InSb2S4F (C2/m), (001) surface, ending in SbS over S and, on the other side, ending in S over In by r²SCAN+rVV10 -> surface energy γ̄ (mean of top and bottom surfaces) 0.33 J/m2, mean tensile surface stress averaged over in-plane directions 0.2 N/m
WAl4(021) (Cm), Al-terminated, with Al and WAl2 beneath and, on the other side, Al-terminated, with Al and Al beneath by DFT-r2SCAN -> surface energy γ̄ (mean of top and bottom surfaces) 1.55 J/m2, mean tensile surface stress averaged over in-plane directions 1.7 N/m
spurrite Ca5Si2O8(CO3), (100) surface, terminated by a half layer of Ca, with O, O, C, 2 O, O, Ca, Si, Ca, 2 O, 2 O, Ca, Si, Ca, O, 2 O, C, O, O, 2 Ca and O beneath and, on the other side, terminated by a half layer of Ca, with O, O, O, Ca, SiO, SiO, Ca, O, O, O, 2 Ca and O beneath by DFT-r2SCAN -> surface energy γ̄ (mean of top and bottom surfaces) 1.06 J/m2, mean tensile surface stress averaged over in-plane directions -0.1 N/m
A15 Mo3Al(100) (Pm-3n), Mo-terminated, with Mo2Al beneath and, on the other side, Mo2Al-terminated, with Mo beneath by DFT-r2SCAN -> surface energy γ̄ (mean of top and bottom surfaces) 3.00 J/m2, mean tensile surface stress averaged over in-plane directions 2.5 N/m
Zn2GeAs3(13-1) (Cc), terminated by 3 As, with Zn2Ge beneath and, on the other side, Zn2Ge-terminated, with 3 As beneath by DFT-r2SCAN -> surface energy γ̄ (mean of top and bottom surfaces) 0.49 J/m2, mean tensile surface stress averaged over in-plane directions -0.5 N/m
AlB2-type scandium diboride(10-10), Sc-terminated, with B beneath and, on the other side, B-terminated, with B beneath by DFT-r2SCAN -> surface energy γ̄ (mean of top and bottom surfaces) 3.33 J/m2, mean tensile surface stress averaged over in-plane directions 0.2 N/m
MgAl7(110) (Fm-3m), terminated by 4 Al, with MgAl3 beneath and, on the other side, MgAl3-terminated, with 4 Al beneath by DFT-r2SCAN -> surface energy γ̄ (mean of top and bottom surfaces) 1.02 J/m2, mean tensile surface stress averaged over in-plane directions 1.7 N/m
L12 FeNi3 (Pm-3m), (100) surface, ending in FeNi over 2 Ni and, on the other side, ending in 2 Ni over FeNi by DFT-r2SCAN -> surface energy γ̄ (mean of top and bottom surfaces) 2.61 J/m2, mean tensile surface stress averaged over in-plane directions 2.5 N/m
Ni6Si2B(11-21) (P-62m), terminated by 2 Si, with 2 Ni beneath and, on the other side, NiB-terminated, with 3 Ni beneath by DFT-r2SCAN -> surface energy γ̄ (mean of top and bottom surfaces) 2.09 J/m2, mean tensile surface stress averaged over in-plane directions 2.8 N/m
Ti5Mn4Fe(001) (P4/mmm), Ti-terminated, with Mn, Ti, Mn and Ti beneath and, on the other side, Mn-terminated, with Ti, Mn, Ti and Fe beneath by DFT-r2SCAN -> surface energy γ̄ (mean of top and bottom surfaces) 1.68 J/m2, mean tensile surface stress averaged over in-plane directions 2.2 N/m
Nb4N5(110) (I4/m), N-terminated, with Nb beneath and, on the other side, NbN-terminated, with NbN beneath by DFT-r2SCAN -> surface energy γ̄ (mean of top and bottom surfaces) 2.11 J/m2, mean tensile surface stress averaged over in-plane directions 2.2 N/m
LuYO3 (C2), (110) surface, ending in Lu3O3 over YO3 and, on the other side, ending in O over YO, O and Y2O by DFT-r2SCAN -> surface energy γ̄ (mean of top and bottom surfaces) 1.40 J/m2, offset of occupied surface levels above the VB edge 0.30 eV, lowest empty surface level below the bottom of the conduction band 0.75 eV, mean tensile surface stress averaged over in-plane directions 0.4 N/m
LaPt4Ge12 (Im-3), (211) surface, ending in Ge over LaPt2 and, on the other side, ending in Ge over Ge and Ge by DFT-r2SCAN -> surface energy γ̄ (mean of top and bottom surfaces) 1.22 J/m2, mean tensile surface stress averaged over in-plane directions 0.4 N/m
tantalum monophosphide (TaP) (I41md), (101) surface, P-terminated, with Ta beneath by DFT-r2SCAN -> surface energy γ̄ (mean of top and bottom surfaces) 2.78 J/m2, mean tensile surface stress averaged over in-plane directions 2.0 N/m
SrPd2Al9(110) (I41/amd), SrAl-terminated, with 2 Al beneath and, on the other side, terminated by 2 Al, with 2 Al and 2 Pd beneath by DFT-r2SCAN -> surface energy γ̄ (mean of top and bottom surfaces) 1.02 J/m2, mean tensile surface stress averaged over in-plane directions 1.9 N/m
Nb5MoSn2(101) (P-4m2), terminated by 2 Sn, with 2 Nb beneath and, on the other side, NbMo-terminated, with 2 Nb beneath by DFT-r2SCAN -> surface energy γ̄ (mean of top and bottom surfaces) 2.23 J/m2, mean tensile surface stress averaged over in-plane directions 3.0 N/m